Calculated properties

Calculations on MeSO3H adsorbed on amorphous SiO2 with 4.1 Si-CH3 per nm² (non-dissociative adsorption, θ = 0.69 nm⁻²) with HSE06-D3//r²SCAN+rVV10 (remark: not checked against measurements; one small patch, and a learned potential made the glass) yield an adsorption energy (negative if bound) of -0.88 eV.

With PBEsol at r²SCAN's lattice, we obtain for the hydrogen-tin pair (H_{i}–Sn_{Zn}) in wurtzite ZnO [P6_3mc] (charge +1, Cs symmetry, local vibrational mode: the highest of 4, mainly a stretch of O-H) a ν_harm of 3334 cm^-1.

Calculations on an O atom (bonded to 1 In, 1 Ga and 2 Zn; 2.98 Å from the defect) at interstitial H (charge -1; as H on metal; nearest metals In at 1.7 Å, In at 2.1 Å, Zn at 2.9 Å, Ga at 3.0 Å and In at 3.1 Å) in amorphous In-Ga-Zn oxide (In:Ga:Zn = 4:2:3) with DFT (r2SCAN) (remark: not checked against measurements; a learned potential made the glass; usually not the lowest form at this charge; without the cell's charged background, about 0.2 eV higher per unit of positive charge; with the core hole its sign may differ) yield an O 1s binding energy shift without final-state effects, relative to the O average in the defect-free film of -0.17 eV and an initial-state O 1s core-level binding energy shift relative to the same atom in the defect-free structure of -0.08 eV.

With r²SCAN+rVV10, we obtain for ZrO2 with the monoclinic P21/c structure, Y acceptors on 6.25% of the cation sublattice, O-site vacancies (1.56%) providing charge compensation (film constrained in plane to the (001) net of the polar phase, biaxially strained by +1%, own lowest-energy orientation, alloy modeled by one Zr30Y2O63 SQS) an average transverse effective charge Z*T of Y of 3.93 e, an average transverse effective charge Z*T of Zr of 5.25 e and an average transverse effective charge Z*T of O of -2.63 e.

Calculations on substitutional manganese on the aluminum site in alpha-Al2O3 (lowest-energy structure taken separately for each charge) with DD-r²SCAN (remark: the supercell may bias an open shell's anisotropy; not checked against measurements) yield a lowest principal value of the defect elastic dipole, q = -1, Fermi energy at the valence-band maximum (expansion positive) of 6.4 eV, a middle of the three eigenvalues of the elastic dipole P, charge state q = -1, Fermi level pinned at the VBM, P > 0 for expansion of 18.5 eV and a largest principal value of the elastic dipole tensor in charge state -1 with the Fermi level at the VBM (positive for lattice expansion) of 18.5 eV.

Calculations on substitutional nickel on the strontium site in cubic SrTiO3 with DD-RSH-CAM yield a r_min(Ni–O), charge state q = -2 of 2.04 Å and an off-center distance of the Ni dopant, charge state -2 of 1.37 Å.

Calculations on the hydrogen-silicon pair (H_{i}–Si_{Ge}) in alpha-Ge (at the measured lattice, charge -1, C3v symmetry, local vibrational mode: the 3rd highest of 3, 2-fold degenerate) with DFT-PBEsol (remark: the cell may be too small) yield an ω_harm (64-site cell, 1 k-point) of 397 cm^-1.

Calculations on the reaction Ti(cyclo[CCHCHCHCH])(N(CH3)2)3* → Ti(N(CH3)2)3* + cyclo[CCHCHCHCH]* on Si-terminated C54-TiSi2(111) with harmonic transition-state theory on r²SCAN+rVV10//rev-vdW-DF2 (remark: the same calculation in rev-vdW-DF2 missed its lab check on barriers; the surface itself rearranges; DFT didn't follow the whole path) yield a lg(k_fwd/s⁻¹) at 200 °C of 3.5, a lg(k_fwd/s⁻¹) at 300 °C of 5.0, a lg(k_fwd/s⁻¹) at 400 °C of 6.1 and a 300 °C reverse rate constant per site at unit coverages, log10(k/s⁻¹) of 4.2.